DFT-r2SCAN run on OsTe2 (Pnnm), (101) surface finished: ionisation energy = 4.77 eV
DFT-r2SCAN run on KBa3Mn6Ga2As8 (P-3m1), (01-11) facet finished: ionisation energy = 3.26 eV
r2SCAN+D4 run on SiI2 (R-3m), (0001) facet finished: ionisation energy = 5.47 eV
DFT-r2SCAN run on MnGeP2 (I-42d), (110) surface finished: ionisation energy = 5.47 eV
DFT-r2SCAN run on Ca3AlSb3 (Pnma), (100) facet finished: ionisation energy = 3.68 eV
r2SCAN+rVV10 run on Mg5Zn2Se7 (P3m1), (11-20) surface finished: ionisation energy = 4.85 eV
r2SCAN+D4 run on Ti2OTe2 (I4/mmm), (001) facet finished: ionisation energy = 5.08 eV
r2SCAN+rVV10 run on Ga3OCl4 (P-1), (010) facet finished: ionisation energy = 7.29 eV
DFT-PBEsol run on ZnAlBO4 (Pnma), (010) facet finished: ionisation energy = 5.78 eV
DFT-r2SCAN run on MnSnN2 (Pna21), (120) facet finished: ionisation energy = 4.74 eV
DFT-r2SCAN run on Co4Ge3Sb6Se3 (R-3), (10-11) surface, no spin finished: ionisation energy = 5.17 eV
DFT-r2SCAN run on HfTi2O6 (Pbcn), (110) facet finished: ionisation energy = 7.57 eV
DFT-r2SCAN run on SrHfS3 (R-3), (01-12) facet finished: ionisation energy = 5.59 eV
DFT-r2SCAN run on orthorhombic Sr2Si, (001) facet finished: ionisation energy = 2.47 eV
DFT-r2SCAN run on NaCu3O2 (Ibam), (010) surface finished: ionisation energy = 4.56 eV
r2SCAN+rVV10 run on ZnBe3Se4 (I-42m), (102) surface finished: ionisation energy = 6.18 eV
DFT-r2SCAN run on TlLaTeSe (F-43m), (100) facet finished: ionisation energy = 4.57 eV
r2SCAN+rVV10 run on In4As3Te (I-42m), (100) surface finished: ionisation energy = 4.80 eV
r2SCAN+rVV10 run on chalcopyrite BeGeAs2, (110) facet finished: ionisation energy = 5.26 eV
r2SCAN+rVV10 run on In2SbAs (P-4m2), (112) facet finished: ionisation energy = 4.87 eV
DFT-r2SCAN run on Sn3GeO8 (Cmmm), (100) surface finished: ionisation energy = 7.91 eV
DFT-r2SCAN run on La4Ti3O12 (R-3), (0001) facet finished: ionisation energy = 5.50 eV
DFT-r2SCAN run on LaY7O12 (C2/c), (011) facet finished: ionisation energy = 5.51 eV
r2SCAN+rVV10 run on Cu2In2Te3I2 (C2), (10-1) facet finished: ionisation energy = 5.22 eV